Computed values

r2SCAN+rVV10 with HSE06 band edges gives the PrOCl(001)/Ca4Al6O13(100) interface (remark: 4f levels left out) an E_v(PrOCl) - E_v(Ca4Al6O13) of -0.801 eV and an E_c(PrOCl) - E_c(Ca4Al6O13) of -0.505 eV. r2SCAN+rVV10 with HSE06 band edges gives the SrGeO3(10-1)/Ta2O5(111) interface an E_v(SrGeO3) - E_v(Ta2O5) of -0.597 eV and an E_c(SrGeO3) - E_c(Ta2O5) of -0.0151 eV. HSE06+SOC gives the interface of In0.0625Al0.125Ga0.8125As0.75P0.25 with GaP0.1875As0.8125, pseudomorphic on GaAs(001) an E_c(GaP0.1875As0.8125) - E_c(In0.0625Al0.125Ga0.8125As0.75P0.25) of -0.0491 eV, an E_v(In0.0625Al0.125Ga0.8125As0.75P0.25) - E_v(GaP0.1875As0.8125) of -0.0957 eV, a calculated band gap E_g of In0.0625Al0.125Ga0.8125As0.75P0.25 of 1.60 eV and a calculated band gap E_g of GaP0.1875As0.8125 of 1.46 eV. r2SCAN+rVV10 with HSE06 band edges gives Sr2Sn(100) contacted by Nb3Au(100) (remark: this method failed a lab check: a barrier's change between two metals on one substrate) an n-SBH of -0.0509 eV and a p-SBH of 0.579 eV.